First-principles data

r2SCAN gives ordered K0.5NaRb0.5AgBi in Pm (remark: doubtful: the cell and its end members may not have kept one structure) an energy of mixing from K3RbAg2Bi2 and Na3RbAg2Bi2 in the Pm structure of 18.33 meV/atom.